{"compound": "cobalt disilicide", "space_group": "No. 225", "system": "suspended (111)-oriented film, 1.23 nm in thickness,, 12-atomic-layer slab, both surfaces Si-terminated, unrelaxed spacing of 0.77 Å to the subsurface Co layer, T = 300 K, transport along [1-21]", "method": "PBEsol on rescaled r²SCAN geometries", "remark": "not checked against measurements", "ballistic conductance per unit width G/W [G₀/nm]": 13.5, "ballistic conductance per unit area [×10¹⁵ S/m²]": 0.854, "ballistic conductance per unit area normalised by its bulk value": 1.04, "σ/σ_bulk (same constant τ)": 0.824}
{"compound": "titanium disilicide", "space_group": "No. 70", "system": "suspended (111)-oriented film, 0.5 nm in thickness,, 8-atomic-layer slab, Si termination on both sides, each truncated 0.28 Å above the underlying Si layer, current in the [10-1] direction at 300 K, axes chosen so that a < b < c", "method": "PBEsol on rescaled r²SCAN geometries", "remark": "not checked against measurements; partly reconstructed from the ideal cut", "ballistic Landauer conductance per unit width at μ − EF = -0.2 eV [G₀/nm]": 3.50, "ballistic Landauer conductance per unit width at μ − EF = -0.1 eV [G₀/nm]": 3.19, "ballistic Landauer conductance per unit width at μ − EF = +0.1 eV [G₀/nm]": 2.83, "ballistic Landauer conductance per unit width at μ − EF = +0.2 eV [G₀/nm]": 2.40}
{"compound": "nickel monosilicide", "space_group": "No. 62", "system": "suspended (001)-oriented film, 0.84 nm in thickness,, 12-atomic-layer slab, both surfaces Si-terminated, unrelaxed spacing of 0.59 Å to the subsurface Ni layer, T = 300 K, transport along [010]", "method": "r2SCAN", "remark": "not checked against measurements; a slightly lower magnetic state may exist", "ballistic conductance per unit width G/W [G₀/nm]": 6.64, "ballistic conductance per unit area [×10¹⁵ S/m²]": 0.616, "ballistic conductance per unit area normalised by its bulk value": 1.09, "σ/σ_bulk (same constant τ)": 0.821}
{"compound": "elemental tantalum", "space_group": "No. 229", "system": "suspended (110)-oriented film, 1.17 nm in thickness,, 5 atomic planes, ordered array of 6.5 O adatoms per nm² on the upper surface, at 300 K, current flow in the [1-1-1] direction", "method": "RPBE on rescaled r²SCAN geometries", "remark": "not checked against measurements", "ballistic conductance per unit width G/W [G₀/nm]": 15.0, "ballistic conductance per unit area [×10¹⁵ S/m²]": 0.987, "ballistic conductance per unit area normalised by its bulk value": 0.584, "σ/σ_bulk (same constant τ)": 0.328, "ballistic conductance normalized to the clean-film value in the same crystallographic direction": 0.807}
{"compound": "tantalum monophosphide", "space_group": "No. 109", "system": "suspended (100)-oriented film, 0.5 nm in thickness,, number of atomic layers: 3, T: 300 K, transport axis: [010]", "method": "RPBE on rescaled r²SCAN geometries", "remark": "not checked against measurements", "ballistic Landauer conductance per unit width at μ − EF = -0.2 eV [G₀/nm]": 3.06, "ballistic Landauer conductance per unit width at μ − EF = -0.1 eV [G₀/nm]": 3.06, "ballistic Landauer conductance per unit width at μ − EF = +0.1 eV [G₀/nm]": 2.92, "ballistic Landauer conductance per unit width at μ − EF = +0.2 eV [G₀/nm]": 3.60}
{"compound": "elemental ruthenium", "space_group": "No. 194", "system": "suspended (10-10)-oriented film, 1.88 nm in thickness,, thickness 16 atomic layers, two Ru-terminated surfaces, each cut 0.78 Å above the underlying layer, T = 300 K, I ∥ [0001]", "method": "PBEsol on rescaled r²SCAN geometries", "remark": "not checked against measurements; functionals differ widely on its moments", "ballistic conductance per unit width G/W [G₀/nm]": 27.4, "ballistic conductance per unit area [×10¹⁵ S/m²]": 1.14, "ballistic conductance per unit area normalised by its bulk value": 0.671, "σ/σ_bulk (same constant τ)": 0.422, "majority-spin ballistic conductance fraction G_maj/(G_maj + G_min) [%]": 52}
{"compound": "copper", "space_group": "No. 225", "system": "suspended (111)-oriented film, 1.86 nm in thickness,, 9 atomic planes, ordered array of 9 F adatoms per nm² on the upper surface, at 300 K, current flow in the [10-1] direction", "method": "PBEsol on rescaled r²SCAN geometries", "remark": "not checked against measurements", "ballistic conductance per unit width G/W [G₀/nm]": 21.0, "ballistic conductance per unit area [×10¹⁵ S/m²]": 0.881, "ballistic conductance per unit area normalised by its bulk value": 0.744, "σ/σ_bulk (same constant τ)": 0.579, "ballistic conductance normalized to the clean-film value in the same crystallographic direction": 0.737}
{"compound": "iridium", "space_group": "No. 225", "system": "suspended (110)-oriented film, 1.77 nm in thickness,, number of atomic layers: 13, T: 300 K, transport axis: [1-10]", "method": "PBEsol + non-self-consistent spin-orbit coupling on rescaled r²SCAN geometries", "remark": "not checked against measurements", "ballistic Landauer conductance per unit width at μ − EF = -0.2 eV [G₀/nm]": 30.6, "ballistic Landauer conductance per unit width at μ − EF = -0.1 eV [G₀/nm]": 30.1, "ballistic Landauer conductance per unit width at μ − EF = +0.1 eV [G₀/nm]": 31.0, "ballistic Landauer conductance per unit width at μ − EF = +0.2 eV [G₀/nm]": 31.3}